First-principles data

ScGe₃ in Cmcm, neutral Ge-on-Sc antisite (Ge_Sc), 32-atom host supercell, Ge-rich regime; DFT-HSE06 (remark: doubtful: it includes the strain energy of another functional's geometry); formation energy E_f: 2.58 eV
NaZnP in P6₃/mmc, neutral Kr interstitial (Krᵢ), supercell size: 24 atoms, reference: pure elements; r2SCAN+rVV10+SOC (remark: doubtful: it includes the strain energy of another functional's geometry); formation energy E_f: 2.82 eV
RuCoAl in F4̄3m, neutral Al-on-Co antisite (Al_Co), supercell size: 24 atoms, reference: pure elements; PET-OMat-S (machine-learned potential); formation energy E_f: -1.36 eV
In₃N₂As in Cm, neutral vacant N site (Va_N) (site 4 of 4), supercell size: 36 atoms, reference: pure elements; DFT-r2SCAN; formation energy E_f: 1.36 eV
cerium ditelluride in P4/nmm, neutral vacant Te site (Va_Te) (8-fold site), 24-atom host supercell, Ce-rich regime; MACE-MPA-0 (machine-learned potential); formation energy E_f: -1.61 eV
W₃MoSe₇Te in Pm, neutral Te-on-Se antisite (Te_Se) (site 4 of 7), supercell size: 24 atoms, reference: pure elements; HSE06+D3(BJ) (remark: doubtful: it includes the strain energy of another functional's geometry); formation energy E_f: 0.67 eV
SrCaZn₂As₃ in P1̄, neutral Zn-on-Ca antisite (Zn_Ca), supercell size: 28 atoms, reference: pure elements; GAM (remark: doubtful: it includes the strain energy of another functional's geometry); formation energy E_f: 2.23 eV
Ca₂IrO₄ in Cmmm, neutral Ir-on-Ca antisite (Ir_Ca), supercell size: 28 atoms, reference: pure elements; DFT-PBEsol; formation energy E_f: 6.40 eV
Pt5GaAs in P4/mmm, neutral As vacancy, 28-atom cell, from the pure elements; DFT-PBEsol; formation energy E_f: 2.96 eV
ordered PbS₀.₇₅Te₀.₂₅ in Pm, neutral vacant Pb site (Va_Pb) (site 1 of 4), supercell size: 32 atoms, reference: pure elements; r2SCAN+rVV10; formation energy E_f: 2.49 eV
Ca8PdAu5 in I-4, neutral Au vacancy (site 1 of 2), 28-atom cell, from the pure elements; r2SCAN+rVV10 (remark: doubtful: it includes the strain energy of another functional's geometry); formation energy E_f: 1.68 eV
NbMo3Se6Te2 in P3m1, neutral Mo-on-Se antisite (site 4 of 6), 36-atom cell, from the pure elements; rVV10 (remark: doubtful: the cells may differ in a second way, such as a distortion that only some of them made, so their differences needn't come from the stated change); formation energy E_f: 3.56 eV